Computed values

CrTiHfN3 in P3m1, (11-20) surface, 4.6 Å film / HSE06 hybrid DFT (remark: not the ground state; doubtful: the cells may be in different spin or electronic states, so their differences needn't come from the stated change) / mean density of states in a window of roughly ±0.2 eV centred on E_F: 0.129 states/eV per atom / spin polarization ratio near the Fermi energy: 37.74 %
keatite (SiO2), Pd at the Si position (site 1 of 2), substituted fraction x = 1/12 / r2SCAN meta-GGA / substitution energy: 10.8 eV
WNbSSe3 in #31, free-standing 2D crystal, 1L nanosheet / HSE06+D3(BJ) (remark: doubtful: it includes the strain energy of another functional's geometry) / formation energy: -0.7 eV atom⁻¹
BaSr2Ag6 in P6/mmm / r2SCAN meta-GGA / lattice parameter a: 8.306 angstrom / c-axis lattice parameter: 4.168 angstrom